First-principles data

| Compound | Space group | Case | Theory | Remark | Result |
|---|---|---|---|---|---|
| Ti4PdHg | P4/mmm | on the lattice of Zr4PdHg | HSE06 hybrid DFT | - | lowest zone-centre optic mode frequency (negative when imaginary) 35.36 cm^-1 |
| NiCo2Pd | P4mm, No. 99 | - | r2SCAN meta-GGA | - | lowest zone-centre optic mode frequency (negative when imaginary) 122.6 cm^-1 |
| Sr2ZnO2Cl2 | C2/m | - | r2SCAN meta-GGA | - | lowest zone-centre optic mode frequency (negative when imaginary) 83.06 cm^-1; orientationally averaged electronic relative permittivity ε_r,∞ 3.213; directionally averaged long-wavelength refractive index 1.792 |
| Ti2Nb4N3 | Cm, No. 8 | - | PET-OMAD-S (machine-learned potential) | - | lowest zone-centre optic mode frequency (negative when imaginary) 128.1 cm^-1 |
| Sn2PbGeSe2Te2 | Pm, No. 6 | -0.8% (001) biaxial strain | rVV10 | - | lowest zone-centre optic mode frequency (negative when imaginary) 17.33 cm^-1 |
| MgHgBeS3 | Imm2, No. 44 | - | HSE06 hybrid DFT | - | lowest zone-centre optic mode frequency (negative when imaginary) 43.25 cm^-1 |
| La2AsN | P4/mmm, No. 123 | - | PET-OMat-S (machine-learned potential) | - | lowest zone-centre optic mode frequency (negative when imaginary) -213.2 cm^-1 |
| Ge5S2Te3 | Cm | - | DFT-LDA | - | lowest zone-centre optic mode frequency (negative when imaginary) 46.50 cm^-1 |
| AlGa3O4F4 | P3m1, No. 156 | - | HSE06+D3(BJ) | - | lowest zone-centre optic mode frequency (negative when imaginary) 84.85 cm^-1 |
| Ca2NbN3 | C2/c, No. 15 | - | PET-OMat-S+D3(BJ) (machine-learned potential) | - | lowest zone-centre optic mode frequency (negative when imaginary) 64.65 cm^-1 |
| HfAg5 | P4/mmm | - | DFT (PBEsol) | - | lowest zone-centre optic mode frequency (negative when imaginary) 58.00 cm^-1 |
| YCoAl5 | P4/mmm, No. 123 | uniaxial strain ε = +1% along [100] | MACE-MPA-0 (machine-learned potential) | - | lowest zone-centre optic mode frequency (negative when imaginary) 145.1 cm^-1 |
| BeMg3Se2Te2 | Pmm2, No. 25 | - | SevenNet-l3i5 (machine-learned potential) | - | lowest zone-centre optic mode frequency (negative when imaginary) 45.46 cm^-1 |
| AlInTeS5 | P1, No. 1 | in the unit cell of InGaTeS5 | DFT (PBEsol) | - | lowest zone-centre optic mode frequency (negative when imaginary) 45.57 cm^-1 |
| B2AsSb | P-4m2, No. 115 | - | r2SCAN meta-GGA | - | lowest zone-centre optic mode frequency (negative when imaginary) 161.2 cm^-1; κ_l,avg (300 K) 296.8 W/m·K; κ_lat ⊥ c at 300 K 339.8 W/m·K; phonon thermal conductivity along the c-axis at 300 K 210.9 W/m·K; directionally averaged lattice thermal conductivity at 300 K without isotope scattering 405.4 W/m·K |
| ScNbO4 | C2/m | - | r2SCAN meta-GGA | - | lowest zone-centre optic mode frequency (negative when imaginary) 83.51 cm^-1 |
| NiAlSb | F-43m, No. 216 | - | HSE06 hybrid DFT | - | lowest zone-centre optic mode frequency (negative when imaginary) 209.5 cm^-1 |
| Cu3Au-type TiPt3 | - | at 8 gigapascals | DFT (PBEsol) | - | lowest zone-centre optic mode frequency (negative when imaginary) 113.8 cm^-1 |
| wurtzite BP | P63mc | - | DFT (PBEsol) | - | lowest zone-centre optic mode frequency (negative when imaginary) 209.7 cm^-1 |
| ZnTlF6 | P-1, No. 2 | - | rVV10 | doubtful: it relaxed to a cell whose proportions differ from the given one's by over 8% | lowest zone-centre optic mode frequency (negative when imaginary) 106.3 cm^-1 |
| PdRh2Ga3 | P4/mmm, No. 123 | - | HSE06 hybrid DFT | - | lowest zone-centre optic mode frequency (negative when imaginary) 56.54 cm^-1 |
| AlSCl | P3m1, No. 156 | - | r²SCAN+D3(BJ) | - | lowest zone-centre optic mode frequency (negative when imaginary) 79.93 cm^-1 |
| SrMgCu | P4/nmm | - | HSE06 hybrid DFT | - | lowest zone-centre optic mode frequency (negative when imaginary) 80.49 cm^-1 |
| Ca4GeAs | P4/mmm, No. 123 | - | DFT (PBEsol) | - | lowest zone-centre optic mode frequency (negative when imaginary) 83.89 cm^-1; ab-plane electron-phonon resistivity at 300 K 34.98 micro-ohm cm; c-axis ρ_e-ph at 300 K 29.75 micro-ohm cm; e-ph coupling constant 0.179; electron mean free path λ (300 K) 9.686 nm |
| Pb5Sb2OTe | P4/mmm, No. 123 | - | HSE06 hybrid DFT | - | lowest zone-centre optic mode frequency (negative when imaginary) -127.1 cm^-1 |
| post-perovskite magnesium metasilicate | - | +3.38% shear, axes [010] and [100] | DFT (PBEsol) | - | lowest zone-centre optic mode frequency (negative when imaginary) 200.4 cm^-1 |
| MoTlOCl4 | C2, No. 5 | (100) plane strained biaxially by +1.5%, remaining dimensions unchanged | rVV10 | - | lowest zone-centre optic mode frequency (negative when imaginary) 28.01 cm^-1 |
| AgCdI3 | C2/m, No. 12 | - | PBEsol+D3(BJ) | - | lowest zone-centre optic mode frequency (negative when imaginary) -29.17 cm^-1 |
| LiClF2 | C2/m, No. 12 | - | PET-MAD-S 1.6+D3(BJ) (machine-learned potential) | - | lowest zone-centre optic mode frequency (negative when imaginary) 124.1 cm^-1 |
| Ni6SbAs | Cmmm | - | r2SCAN meta-GGA | - | lowest zone-centre optic mode frequency (negative when imaginary) -65.30 cm^-1 |
| CsH2N | Cm, No. 8 | -1% (100) biaxial strain | HSE06 hybrid DFT | - | lowest zone-centre optic mode frequency (negative when imaginary) 58.92 cm^-1 |
| AgZn2InO4 | I-42m | - | DFT (PBEsol) | - | lowest zone-centre optic mode frequency (negative when imaginary) 36.55 cm^-1 |